DFT results

Task: estimate the r2SCAN meta-GGA result for Ru<sub>6</sub>Al<sub>5</sub>As in #71.
Answer: theoretical E<sub>g</sub> 0.00 eV

Q: What does HSE06 hybrid DFT give for Li<sub>2</sub>Fe(HPO<sub>4</sub>)(PO<sub>4</sub>) in #4?
A: The theoretical E<sub>g</sub> is 3.91 eV.

Task: estimate the r²SCAN+rVV10 result for boron monoselenide in #160.
Answer: theoretical E<sub>g</sub> 2.03 eV

Q: What does HSE06 hybrid DFT give for Cs4CdF6 in R-3c?
A: The theoretical E<sub>g</sub> is 6.73 eV.